PW91 predicts that Se-site P in ordered MgSe$_{0.25}$Te$_{0.75}$ [P$\bar{4}$m2, no. 115] (on 1 of 4 sublattice sites) has a net spin moment of the cell of 1 μB and a largest spin moment on one atom of 0.232 μB.

WC gives N-site C (site 3 of 8) in GeSi$_{2}$N$_{4}$ [Pm, no. 6] (12.5% C-doped) a net spin moment of the cell of 0.999 μB and a largest spin moment on one atom of 0.689 μB.

PBEsol predicts that a neutral vacancy on the Cl sublattice in cubic SrCl$_{2}$ (24-atom simulation cell) has a net spin moment of the cell of 1 μB and a largest spin moment on one atom of 0.027 μB.

LDA predicts that Ti substituting for Sb (site 2 of 3) in GeBiSb3Se7 [P3m1] (1 in 12) (remark: doubtful: the moment doesn't fit the electron count, so bands are partly filled on this k-mesh) has a net spin moment of the cell of 0.563 μB and a largest spin moment on one atom of 0.454 μB.

rVV10 gives Te-site I (site 3 of 3) in ordered ZrS$_{0.5}$Se$_{0.75}$Te$_{0.75}$ [P3m1, no. 156] (on 1 of 9 sublattice sites) (remark: doubtful: the moment doesn't fit the electron count, so bands are partly filled on this k-mesh) a net spin moment of the cell of 0.796 μB and a largest spin moment on one atom of 0.101 μB.

r²SCAN gives a neutral vacancy on the Ge sublattice (site 1 of 5) in ordered Si$_{0.5}$Ge$_{2.5}$N$_{4}$ [Pm, no. 6] (28-atom simulation cell) a net spin moment of the cell of 4 μB.

LDA gives Re-site W in ReNCl$_{4}$ [I4, no. 79] (on 1 of 4 sublattice sites) a net spin moment of the cell of 0.997 μB and a largest spin moment on one atom of 0.315 μB.

LDA predicts that a neutral vacancy on the Hf sublattice (site 2 of 2) in ordered HfGe$_{0.5}$Si$_{0.5}$O$_{4}$ [I$\bar{4}$, no. 82] (24-atom simulation cell) has a net spin moment of the cell of 0.000 μB and a largest spin moment on one atom of 0.000 μB.

PBE predicts that C substituting for N (next to 3 Al and 3 Y) in Y2ScAlN4 [R-3m] (1 in 16) has a net spin moment of the cell of 0.926 μB and a largest spin moment on one atom of 0.358 μB.

WC predicts that C-site N (next to 4 Si) in TiSi$_{2}$C$_{3}$ [P6$_{3}$mc, no. 186] (16.7% N-doped) (remark: doubtful: the cell isn't fully relaxed) has a net spin moment of the cell of 0.284 μB and a largest spin moment on one atom of 0.146 μB.

PW91 gives a neutral vacancy on the Sc sublattice (site 2 of 2) in ordered Sc$_{0.5}$In$_{0.5}$N [C2/m, no. 12] (24-atom simulation cell) (remark: doubtful) a net spin moment of the cell of 0.479 μB and a largest spin moment on one atom of 0.033 μB.

PBE gives a neutral Fe-on-Bi antisite defect (site 1 of 2) in FeBi$_{2}$ScO$_{6}$ [R3, no. 146] (30-atom simulation cell) a net spin moment of the cell of 20 μB and a largest spin moment on one atom of 3.976 μB.

HSE06 gives S-site P (site 2 of 6) in ordered Cd$_{0.25}$Zn$_{0.75}$S$_{0.75}$Se$_{0.25}$ [Cm, no. 8] (8.33% P-doped) (remark: doubtful) a net spin moment of the cell of 0.500 μB and a largest spin moment on one atom of 0.144 μB.

PBEsol gives O-site N (next to 1 Hf, 1 Ti and 1 V) in VTiHf$_{2}$O$_{8}$ [Cm, no. 8] (12.5% N-doped) a net spin moment of the cell of 0.000 μB.

r²SCAN gives As-site Sn (site 2 of 2) in ordered InP$_{0.25}$As$_{0.75}$ [Amm2, no. 38] (8.33% Sn-doped) (remark: doubtful) a net spin moment of the cell of 0.168 μB and a largest spin moment on one atom of 0.033 μB.

HSE06 predicts that a neutral vacancy on the Ga sublattice in ZB GaAs (54-atom simulation cell) (remark: doubtful) has a net spin moment of the cell of 3 μB.